Calculated properties

Within RPBE, a (001)-oriented Th5GeSe4 surface (space group No. 87) is found to have an adsorption energy of H by RPBE of -0.14 eV, an adsorption energy of NH2 by RPBE of -0.94 eV and an adsorption energy of H less that of NH2 by RPBE of 0.80 eV.
The (130) surface of Ti4BN2 (space group Cmcm) was studied in RPBE, where its adsorption energy of H by RPBE equals -1.242 eV.
Within RPBE, a (010)-oriented Cu2Au surface (space group No. 63) is found to have an adsorption energy of H by RPBE of 0.26 eV, an adsorption energy of OH by RPBE of 0.77 eV and an adsorption energy of H less that of OH by RPBE of -0.50 eV.
Within RPBE, a (010)-oriented ZrGe surface (space group No. 62) (slab: large) is found to have an adsorption energy of H by RPBE of -0.299 eV.
half-Heusler MgCuSn was studied in RPBE, where its adsorption energy of H by RPBE equals -0.24 eV.
a (10-11)-oriented hexagonal GdSi2 surface was studied in RPBE, where its adsorption energy of H by RPBE equals 0.08 eV.
Within RPBE, Y2MgCu2 (space group No. 127) is found to have an adsorption energy of H by RPBE of -0.812 eV, an adsorption energy of CO by RPBE of -2.67 eV and an adsorption energy of H less that of CO by RPBE of 1.86 eV.
Within RPBE, the (110) surface of MoPt2 (space group Immm) is found to have an adsorption energy of H by RPBE of -0.36 eV, an adsorption energy of CH3 by RPBE of 0.72 eV and an adsorption energy of H less that of CH3 by RPBE of -1.08 eV.
Within RPBE, a (100)-oriented cubic PdSe2 surface is found to have an adsorption energy of H by RPBE of 0.46 eV, an adsorption energy of S by RPBE of 0.71 eV and an adsorption energy of H less that of S by RPBE of -0.25 eV.
Within RPBE, a (0001)-oriented Ba2PdZn surface (space group No. 160) is found to have an adsorption energy of H by RPBE of -0.36 eV, an adsorption energy of OH by RPBE of -1.78 eV and an adsorption energy of H less that of OH by RPBE of 1.42 eV.
a (101)-oriented L10 PtZn surface (slab: large) was studied in RPBE, where its adsorption energy of H by RPBE equals -0.28 eV, its adsorption energy of CO by RPBE equals -1.129 eV and its adsorption energy of H less that of CO by RPBE equals 0.85 eV.
Zr2GeTe (space group P63/mmc) (slab: large) was studied in RPBE, where its adsorption energy of H by RPBE equals -0.67 eV, its adsorption energy of S by RPBE equals -2.72 eV and its adsorption energy of H less that of S by RPBE equals 2.05 eV.
a (001)-oriented Gd3AlO surface (space group No. 127) was studied in RPBE, where its adsorption energy of H by RPBE equals -0.92 eV.
a (010)-oriented Bi4TeS5 surface (space group No. 8) was studied in RPBE, where its adsorption energy of H by RPBE equals 0.36 eV.
a (0001)-oriented H-phase Ti2AlN surface was studied in RPBE, where its adsorption energy of H by RPBE equals -1.26 eV.
a (111)-oriented Cu7Au surface (space group No. 225) was studied in RPBE, where its adsorption energy of H by RPBE equals -0.20 eV, its adsorption energy of OOH by RPBE equals 3.588 eV and its adsorption energy of H less that of OOH by RPBE equals -3.79 eV.